Computed values

When 8H-ZnS (P63mc) (+1.6% biaxial strain parallel to (11-20)) is calculated with vdW-DF-C09, the energy relative to the unstrained cell is 4.460 meV/atom and the mean in-plane stress, positive in tension is 2.186 GPa.

When rock-salt SrO (Fm-3m) (+1.6% biaxial strain in the (001) plane, other dimensions held) is calculated with r²SCAN, the energy relative to the unstrained cell is 5.992 meV/atom and the mean in-plane stress, positive in tension is 3.330 GPa.